CePdN in P4/nmm; r²SCAN; crystal density 7.87 g/cm3; E_compound − E_competing phases 104 meV/atom; energy of cohesion 5.40 eV/atom; DOS(EF) 0.21 per eV per atom
InBP2O8 in I-4; r²SCAN; crystal density 3.30 g/cm3; E_compound − E_competing phases 74 meV/atom; energy of cohesion 5.47 eV/atom
BiSbBr2 in C2/m; r2SCAN+D4; crystal density 5.87 g/cm3; E_compound − E_competing phases 30 meV/atom
Sr2Fe2F10·H2O in Cmce; r2SCAN+U; crystal density 3.92 g/cm3; E_compound − E_competing phases -11 meV/atom
Ca2Pt3O8 in R-3m; r²SCAN; crystal density 7.67 g/cm3; E_compound − E_competing phases -19 meV/atom; energy of cohesion 4.92 eV/atom
ilmenite-type zinc metastannate in R-3; r²SCAN; crystal density 6.76 g/cm3; E_compound − E_competing phases 55 meV/atom; energy of cohesion 4.37 eV/atom
CaMg2Bi2 in P-3m1; r2SCAN+rVV10; crystal density 5.66 g/cm3; E_compound − E_competing phases -93 meV/atom; energy of cohesion 2.89 eV/atom [expt.: density 5.8 g/cm³ (Al2CaSi2 type, direct density measurement)]
KZnP in P-6m2; r²SCAN; crystal density 3.09 g/cm3; E_compound − E_competing phases 7 meV/atom; energy of cohesion 2.49 eV/atom
TiSnO4 in Cmmm; r²SCAN; crystal density 5.67 g/cm3; E_compound − E_competing phases 25 meV/atom; energy of cohesion 5.79 eV/atom
KRu2P2 in I4/mmm; r²SCAN; crystal density 4.98 g/cm3; E_compound − E_competing phases -82 meV/atom; energy of cohesion 4.78 eV/atom; DOS(EF) 0.43 per eV per atom
WReP in Pnma; r²SCAN; crystal density 15.81 g/cm3; E_compound − E_competing phases 187 meV/atom; energy of cohesion 6.41 eV/atom; DOS(EF) 0.46 per eV per atom
YCuAs2 in P4/nmm; r²SCAN; crystal density 6.70 g/cm3; E_compound − E_competing phases -23 meV/atom; energy of cohesion 4.37 eV/atom; DOS(EF) 0.21 per eV per atom
LiMgPt2 in Fm-3m; r²SCAN; crystal density 12.41 g/cm3; E_compound − E_competing phases 48 meV/atom; energy of cohesion 4.39 eV/atom; DOS(EF) 0.25 per eV per atom
Tm2Ag4Zn3 in C2/m; r²SCAN; crystal density 9.88 g/cm3; E_compound − E_competing phases -34 meV/atom; DOS(EF) 0.48 per eV per atom
Ho3SbO3 in C2/m; r²SCAN; crystal density 8.72 g/cm3; E_compound − E_competing phases 37 meV/atom
BaMg3Ge2 in P4/nmm; r²SCAN; crystal density 3.92 g/cm3; E_compound − E_competing phases 11 meV/atom; energy of cohesion 2.98 eV/atom; DOS(EF) 0.03 per eV per atom
RbZn2Bi2 in I4/mmm; r2SCAN+rVV10; crystal density 7.06 g/cm3; E_compound − E_competing phases 0 meV/atom; energy of cohesion 2.08 eV/atom; DOS(EF) 0.21 per eV per atom
SrYTl2 in Fm-3m; GGA-PBEsol; crystal density 8.40 g/cm3; DOS(EF) 0.67 per eV per atom
PbSnCl2F2 in Pmn21; r2SCAN+rVV10; crystal density 5.90 g/cm3; energy of cohesion 3.79 eV/atom
YMg3Al5Si3N12 in P1; r²SCAN; crystal density 3.45 g/cm3; E_compound − E_competing phases 41 meV/atom; energy of cohesion 5.60 eV/atom
Y3Pd2Pt4In3 in P-3m1; GGA-PBEsol; crystal density 11.80 g/cm3; DOS(EF) 0.47 per eV per atom
Li3ClF2 in I4/mmm; r²SCAN; crystal density 2.29 g/cm3; E_compound − E_competing phases 38 meV/atom; energy of cohesion 4.06 eV/atom
Zr6PtSb2 in P-62m; r²SCAN; crystal density 8.26 g/cm3; E_compound − E_competing phases -46 meV/atom; energy of cohesion 5.81 eV/atom; DOS(EF) 0.65 per eV per atom
Y2O2(CN2) (yttrium dioxymonocyanamide) in P-3m1; r2SCAN+rVV10; crystal density 4.30 g/cm3; E_compound − E_competing phases -65 meV/atom; energy of cohesion 6.97 eV/atom
RaPb2Cl6 in P321; vdW-DF-cx; crystal density 5.58 g/cm3; E_compound − E_competing phases 28 meV/atom
Th3ScPb3Bi in R3m; r²SCAN; crystal density 10.08 g/cm3; E_compound − E_competing phases 35 meV/atom; energy of cohesion 4.63 eV/atom; DOS(EF) 0.23 per eV per atom
spinel MgRh2O4 in Fd-3m; r²SCAN; crystal density 6.26 g/cm3; E_compound − E_competing phases -8 meV/atom; energy of cohesion 4.92 eV/atom
Zr2SnC MAX phase in P63/mmc; r2SCAN+rVV10; crystal density 7.25 g/cm3; E_compound − E_competing phases -16 meV/atom; energy of cohesion 6.70 eV/atom; DOS(EF) 0.38 per eV per atom [expt.: density 7.16 g/cm³ (211 MAX phase, theoretical density from lattice parameters)]
SrMg2N2 in P-3m1; r2SCAN+rVV10; crystal density 3.83 g/cm3; E_compound − E_competing phases -42 meV/atom; energy of cohesion 3.96 eV/atom
Ag2PbBr4 in P4/mmm; r²SCAN; crystal density 5.94 g/cm3; E_compound − E_competing phases 84 meV/atom
AcPb2Bi in P4/mmm; r²SCAN; crystal density 10.82 g/cm3; E_compound − E_competing phases 103 meV/atom; energy of cohesion 3.41 eV/atom; DOS(EF) 0.66 per eV per atom
W2MoSe6 in P-62m; r2SCAN+D4; crystal density 7.60 g/cm3; E_compound − E_competing phases 21 meV/atom